Simulation summary

[r2SCAN+rVV10] Cs6Tl2YTe4F23 [#10]: total magnetic moment per atom = 0.00 μB/atom
[DFT-r2SCAN] Mg2Rh2Hg [#63]: ρ_calc = 9.40 g/cc, atomization energy per atom = 3.24 eV per atom, electronic density of states at the Fermi level N(E_F) = 0.426 per eV per atom
[DFT-r2SCAN] Ti6CN5 [C2/m]: modulus of rigidity (G) = 205 GPa, Young's modulus = 497 GPa
[r2SCAN+rVV10] Sr8As2Te5 [R-3m]: total magnetic moment per atom = 0.00 μB/atom
[DFT-r2SCAN] LiZn3GaO5(110) slab [#33]: surface energy = 1.16 J/m^2
[DFT-r2SCAN] ScZrPd2 [Fm-3m]: modulus of rigidity (G) = 29 GPa, Young's modulus = 81 GPa
[DFT-r2SCAN] Co2Ir(0001) slab [#164], slab: large: adsorption energy E_ads of H at the r2SCAN level = -0.28 eV, adsorption energy E_ads of S at the r2SCAN level = -1.53 eV, hydrogen adsorption energy minus sulfur adsorption energy with the r2SCAN meta-GGA functional = 1.25 eV
[r2SCAN+rVV10] Ba2SeF2 [#139]: bulk modulus B_0 = 49 GPa
[HSE06+D3] NbW2S5Cl [P-3m1]: mean atomic volume = 17.2 A^3/atom
[r2SCAN+rVV10] HgIn2S4(01-15) slab [#160]: surface energy = 0.48 J/m^2
[DFT-r2SCAN] BaThRe4Si4C2 [#123]: calculated energy band gap = 0.00 eV
[r2SCANh] Li4Sr4Sb3As [Pm]: total magnetic moment per atom = 0.00 μB/atom
[r2SCAN+rVV10] CsTa5W10SnSb2 [#12]: E_f = -0.11 eV per atom
[DFT-r2SCAN] NaRh5P3 [P4/nmm]: mean atomic volume = 15.1 A^3/atom
[r2SCANh] Ba7CuNb16O48 [Pm]: E_f = -3.03 eV per atom
[DFT-r2SCAN] Pt4Cu2ZnAl(111) slab [#123]: surface energy = 1.89 J/m^2